TiNbRhAu (P4mm) / DFT (r2SCAN) / site moments (Ti): 0.48 μB
NpZnKS3 (Cmcm, no. 63) / r2SCAN+rVV10 / site moments (Np): 3.65 μB
Co3Ni12Ir (P4/mmm) / DFT (r2SCAN) / site moments (Ir): 0.70 μB
C14H22CoN4O10 (P-1, no. 2) / r2SCAN+rVV10 / site moments (Co): 2.59 μB